Computed values

rhombohedral ZrPtNiPd3 (R3m) was studied in r2SCAN (remark: doubtful: the cell and its end members may not have kept one structure), where its E_mix (ref. ZrPtNi4 and ZrPtPd4, both F-43m) equals 4.575 meV atom⁻¹.